First-principles data

With RPBE, we obtain for B_i at the Σ9(221)[1-10] STGB in RuAl (CsCl type) (number of solute atoms per unit GB area = 1.25 nm⁻²) (remark: not checked against measurements) a segregation energy from the same sort of site in bulk RuAl (negative if bound) at the most stable site of -1.57 eV.